Formula & Symmetry & Theory & Average DOS within approximately ±0.2 eV of the Fermi level [states/eV per atom] & Average electron speed at the Fermi level [10⁵ m/s] & Degree of spin polarisation around E_F [%] & Maximum local spin moment [μ_B] \\
\hline
FePtNi2 & Pmmm & DFT-PBEsol & 1.047 & 2.723 & -51.44 & 2.793 \\